Relaxed structures from a DFT study of Pd on Ga's site in InGaAs2 (P-4m2)

They can include metastable forms and reference structures, such as a clean host or a free molecule. Learned potentials proposed many of the starting structures, and made any amorphous part.

A periodic cell (As128Ga63In64Pd, charge -1), relaxed in r2SCAN:
256
Lattice="-16.6121 0 11.8449 16.6121 0 11.8449 0 16.6121 -11.8449" pbc="T T T"
As -0.004 14.502 -10.237
As 2.076 16.535 -7.697
As -2.11 16.609 -7.53
In 0.048 16.605 -6.037
In 4.104 16.605 -6.037
In 0.004 8.284 -5.905
In -0.005 12.445 -5.921
In -4.166 16.602 -5.925
As 0.005 14.553 -4.366
As 4.146 14.553 -4.366
As 0.009 6.215 -4.29
As -4.156 10.38 -4.326
As -0.003 10.372 -4.319
As 4.155 10.372 -4.319
As -8.316 14.541 -4.309
As -4.159 14.528 -4.326
As 8.311 14.528 -4.326
Ga -6.23 10.383 -2.961
Ga -2.081 10.381 -2.962
Ga 2.076 10.377 -2.957
Ga -6.229 14.532 -2.96
Ga -2.065 14.542 -2.988
Ga 2.076 14.538 -2.995
Ga 6.216 14.542 -2.988
Ga 10.381 14.532 -2.96
Ga -2.071 6.217 -2.934
Ga 2.076 6.202 -2.901
Ga -10.39 14.548 -2.934
As -2.085 8.312 -1.596
As 2.076 8.309 -1.583
As -6.228 12.456 -1.596
As -2.072 12.468 -1.613
As 2.076 12.468 -1.613
As 6.224 12.468 -1.613
As -6.219 16.61 -1.603
As 10.371 16.61 -1.603
In -4.158 8.31 0.006
In -0.011 8.318 0.003
In 4.163 8.318 0.002
In 8.31 8.31 0.006
In -12.449 12.447 0.003
In -8.303 12.455 0.006
In -4.145 12.465 -0.005
In 0.001 12.472 -0.01
In 4.151 12.472 -0.01
In 8.296 12.465 -0.005
In 12.454 12.455 0.006
In -8.293 16.608 -0.001
In 12.445 16.608 -0.001
In -0.007 0.049 0.115
In -0.007 4.104 0.115
In 4.159 4.104 0.115
As -4.252 2.077 1.585
As -8.322 6.221 1.592
As -4.166 6.233 1.6
As 8.317 6.233 1.6
As -0.004 6.263 1.608
As 4.156 6.263 1.608
As -12.461 10.361 1.596
As -8.31 10.374 1.601
As -4.15 10.391 1.601
As 0 10.404 1.596
As 4.152 10.404 1.596
As 8.302 10.391 1.601
As 12.462 10.374 1.601
As -12.457 14.502 1.608
As -8.295 14.532 1.6
As -4.138 14.544 1.592
As 8.29 14.544 1.592
As 12.446 14.532 1.6
As 0.005 14.552 1.588
As 4.147 14.551 1.588
As -0.078 2.077 1.776
As 4.229 2.077 1.776
Ga -2.2 2.077 2.944
Pd 2.076 2.076 2.962
Ga -6.245 6.224 2.957
Ga -2.084 6.236 2.961
Ga 6.235 6.236 2.961
Ga 2.076 6.352 2.978
Ga -10.388 10.368 2.966
Ga -6.23 10.383 2.961
Ga -2.072 10.397 2.966
Ga 2.076 10.447 2.963
Ga 6.224 10.397 2.966
Ga 10.382 10.383 2.961
Ga -14.536 14.413 2.978
Ga -10.377 14.529 2.961
Ga -6.216 14.541 2.957
Ga -2.065 14.548 2.961
Ga 6.217 14.548 2.961
Ga 10.368 14.541 2.957
Ga 14.529 14.529 2.961
Ga 2.076 14.568 2.961
As 2.076 4.23 4.147
As -6.252 4.152 4.326
As -2.11 4.156 4.314
As 6.262 4.156 4.314
As -10.392 8.291 4.331
As -6.239 8.303 4.322
As -2.081 8.318 4.322
As 6.232 8.318 4.322
As 10.39 8.303 4.322
As 2.076 8.405 4.338
As -14.536 12.36 4.338
As -10.38 12.447 4.322
As 14.531 12.447 4.322
As -6.222 12.463 4.322
As -2.069 12.475 4.331
As 2.076 12.508 4.334
As 6.221 12.474 4.331
As 10.374 12.462 4.322
As -10.35 16.609 4.314
In 0.048 4.16 5.807
In 4.103 4.16 5.807
In -8.32 0.002 5.933
In -12.466 4.143 5.949
In -8.32 4.151 5.933
In -4.166 4.164 5.92
In 8.317 4.164 5.92
In 12.471 4.151 5.933
In -12.464 8.284 5.94
In -8.313 8.297 5.928
In -4.157 8.31 5.917
In -0.005 8.32 5.924
In 4.156 8.32 5.924
In 8.309 8.31 5.917
In 12.464 8.297 5.928
In -12.456 12.445 5.924
In -8.303 12.455 5.917
In -4.148 12.468 5.928
In 0.004 12.481 5.94
In 4.148 12.481 5.94
In 8.3 12.468 5.928
In 12.455 12.455 5.917
In -8.295 16.602 5.92
As 0.017 2.077 7.427
As 4.134 2.077 7.427
As -8.316 2.077 7.536
As -4.157 2.077 7.506
As 8.309 2.077 7.506
As 12.467 2.077 7.536
As -8.316 6.225 7.536
As -4.159 6.237 7.519
As 0.005 6.212 7.479
As 4.146 6.212 7.479
As 8.311 6.237 7.519
As 12.467 6.225 7.536
As -8.304 10.38 7.518
As -4.156 10.385 7.518
As -0.003 10.394 7.526
As 4.155 10.394 7.526
As 8.308 10.385 7.518
As -4.145 14.541 7.536
As -12.469 2.077 7.561
As -12.47 6.215 7.554
As 0.009 14.55 7.554
As 4.142 14.55 7.554
Ga -2.049 2.077 8.824
Ga 2.076 2.077 8.815
Ga 6.201 2.077 8.824
Ga 2.076 6.228 8.85
Ga -10.385 2.077 8.918
Ga -6.225 2.077 8.88
Ga 10.376 2.077 8.88
Ga 14.537 2.077 8.918
Ga -10.39 6.217 8.911
Ga -6.229 6.233 8.885
Ga -2.065 6.223 8.857
Ga 6.216 6.223 8.857
Ga 10.381 6.233 8.885
Ga -10.38 10.381 8.883
Ga -6.23 10.383 8.884
Ga -2.081 10.384 8.883
Ga 2.076 10.388 8.888
Ga 6.232 10.384 8.883
Ga -2.071 14.548 8.911
Ga 2.076 14.564 8.944
Ga -14.536 2.077 8.953
As -2.063 0.01 10.213
As 2.076 0.009 10.207
As 6.215 0.01 10.213
As -2.063 4.143 10.213
As 2.076 4.144 10.207
As 6.215 4.143 10.213
As -6.219 4.155 10.241
As 10.371 4.155 10.241
As -10.376 8.312 10.249
As -6.228 8.309 10.249
As -2.072 8.297 10.232
As 2.076 8.297 10.231
As 6.224 8.297 10.232
As 10.38 8.309 10.249
As -6.233 12.456 10.249
As -2.085 12.454 10.249
As 6.236 12.454 10.249
As -10.401 0.006 10.289
As -14.536 4.135 10.34
As -10.401 4.147 10.289
As 14.553 4.147 10.289
As 2.076 12.456 10.262
In -4.132 0.004 11.827
In 0.009 0.006 11.819
In 4.142 0.006 11.819
In 8.284 0.004 11.827
In -4.132 4.149 11.827
In 0.009 4.147 11.819
In 4.142 4.147 11.819
In 8.284 4.149 11.827
In -8.293 4.157 11.843
In 12.445 4.157 11.843
In -4.145 8.3 11.84
In 0.001 8.293 11.835
In 4.151 8.293 11.835
In 8.296 8.3 11.84
In -0.011 12.447 11.847
In -12.453 0.049 11.96
As -8.208 2.077 13.43
As -4.104 2.077 13.434
As 0.015 2.077 13.43
As 4.137 2.077 13.43
As 8.256 2.076 13.434
As -4.138 6.221 13.437
As 0.005 6.214 13.433
As 4.147 6.214 13.433
As 0 10.361 13.441
Ga -10.261 2.077 14.789
Ga -6.166 2.077 14.804
Ga -2.045 2.077 14.807
Ga 2.076 2.077 14.806
Ga 6.197 2.077 14.807
Ga 10.317 2.077 14.804
Ga -6.216 6.224 14.802
Ga -2.065 6.217 14.806
Ga 2.076 6.198 14.806
Ga 6.217 6.217 14.806
Ga 2.076 10.318 14.808
Ga -2.072 10.368 14.81
As -6.209 0.001 16.171
As -2.061 0.006 16.179
As 2.076 0.016 16.182
As 6.213 0.006 16.179
As 10.36 0.001 16.171
As -2.061 4.147 16.179
As 2.076 4.138 16.182
As 6.213 4.147 16.179
As -6.209 4.152 16.171
As -2.069 8.291 16.176
As 2.076 8.257 16.178
In -4.141 0.002 17.778
In 0.006 0.01 17.793
In 4.146 0.01 17.794
In 0.006 4.143 17.794
As 0.008 2.077 19.406
As -2.06 0.006 22.134
As 2.076 0.018 22.185
